crystal, system, theory, remark, result
SiH3SiH2 adsorbate on the Si termination of NbSi2(10-12) with an existing CH3O adlayer (7.8 CH3O nm⁻²), 1.53 nm² cell, rev-vdW-DF2, the surface itself rearranges; an adsorbed state may be short-lived, net Bader charge on the adsorbate -0.42 e; work function change on adsorption 0.60 eV; highest harmonic wavenumber of the adsorbate 2122 cm-1
CH3OH* on hfac-precovered Ir(111) (1.9 hfac/nm²), "1.61 nm² cell, hfac: hexafluoroacetylacetonate", rev-vdW-DF2, -, net Bader charge on the adsorbate 0.16 e; work function change on adsorption -0.31 eV; highest harmonic wavenumber of the adsorbate 3188 cm-1
cyclo[CCHCHCHCH] adsorbed on Si-terminated NiSi2(111) precovered with 15.6 Si per nm², 1.15 nm² cell, rev-vdW-DF2, the surface itself rearranges; the layer rearranges into a lower form than its reference, net Bader charge on the adsorbate -1.23 e; work function change on adsorption -0.63 eV; highest harmonic wavenumber of the adsorbate 3131 cm-1
HCHO on Mo(110) with 2.9 preadsorbed (CH3)3CN per nm², 1.75 nm² cell, rev-vdW-DF2, -, net Bader charge on the adsorbate -1.03 e; work function change on adsorption -0.02 eV; highest harmonic wavenumber of the adsorbate 2959 cm-1
SiH2Cl2 adsorbate on the Si termination of TaSi2(10-12) with an existing CH3O adlayer (7.9 CH3O nm⁻²), 1.53 nm² cell, rev-vdW-DF2, the surface itself rearranges; the layer rearranges into a lower form than its reference; an adsorbed state may be short-lived; it may split as it lands; the layer has a lower arrangement that the search missed; the search may have missed a lower arrangement of the layer; may include a further rebuilding of the surface, net Bader charge on the adsorbate 0.00 e; work function change on adsorption 0.15 eV; highest harmonic wavenumber of the adsorbate 2230 cm-1
"CH3CH2O adsorbed on Ru(0001) precovered with 2,3-dimethylbutadiene at 1.3 molecules per nm²", "1.59 nm² cell, dmbd: 2,3-dimethylbutadiene", rev-vdW-DF2, -, net Bader charge on the adsorbate -0.51 e; work function change on adsorption -0.23 eV; highest harmonic wavenumber of the adsorbate 3000 cm-1
"SiHCl3 adsorbed on the PF3-precovered (2.6 nm⁻²), Ni/Si-terminated NiSi(111) surface", 1.16 nm² cell, rev-vdW-DF2, -, net Bader charge on the adsorbate 0.01 e; work function change on adsorption -0.20 eV; highest harmonic wavenumber of the adsorbate 2237 cm-1
H2 on a suspended single layer of WS2, "coverage 0.72 per nm², intact", r2SCAN+rVV10, -, net Bader charge on the adsorbate 0.00 e; vacuum level shift on adsorption -0.01 eV
O2 on Rh(111) with 3.0 preadsorbed PF3 per nm², 1.01 nm² cell, rev-vdW-DF2, -, net Bader charge on the adsorbate -0.73 e; work function change on adsorption 0.12 eV; highest harmonic wavenumber of the adsorbate 671 cm-1
HNMe2 adsorbed on bare 4H-SiC(11-20), "coverage 0.93 per nm², intact", r2SCAN+rVV10, -, net Bader charge on the adsorbate -0.01 e; vacuum level shift on adsorption -1.20 eV
Al/Ru-terminated RuAl(110) with adsorbed NH, -, rev-vdW-DF2, -, net Bader charge on the adsorbate -0.98 e; work function change on adsorption (one adsorbate per 1.01 nm²) -0.21 eV; highest harmonic wavenumber of the adsorbate 3368 cm-1
AlH adsorbed on Al-terminated NiAl(100), -, rev-vdW-DF2, -, net Bader charge on the adsorbate 0.17 e; work function change on adsorption (one adsorbate per 1.0 nm²) 0.45 eV; highest harmonic wavenumber of the adsorbate 1820 cm-1
Co/Si-terminated CoSi2(110) with adsorbed SiH3SiH2SiH2, -, rev-vdW-DF2, "a bond is so stretched that an adsorbate may be little more than its pieces; some starts fell apart, so it may be short-lived", net Bader charge on the adsorbate -0.02 e; work function change on adsorption (one adsorbate per 1.21 nm²) -0.11 eV; highest harmonic wavenumber of the adsorbate 2118 cm-1
Ta(CH3)(NH)Cl on N-terminated ε-TaN(10-11), -, rev-vdW-DF2, "some starts fell apart, so it may be short-lived", net Bader charge on the adsorbate -0.52 e; work function change on adsorption (one adsorbate per 1.12 nm²) -0.26 eV; highest harmonic wavenumber of the adsorbate 3294 cm-1
Cl adsorbed as a single atom on CoSi(100) with Co/Si termination and 3.4 CH2CHCH2 units per nm² preadsorbed, 1.17 nm² cell, rev-vdW-DF2, -, net Bader charge on the adsorbate -0.57 e; work function change on adsorption 0.39 eV; highest harmonic wavenumber of the adsorbate 241 cm-1
Si2H6 adsorbed on hydroxylated β-Ga2O3(010) with 5.8 terminal OH and 5.8 bridging OH per nm², "coverage 0.73 per nm², intact", r2SCAN+rVV10, some Bader basins are ill defined, net Bader charge on the adsorbate 0.03 e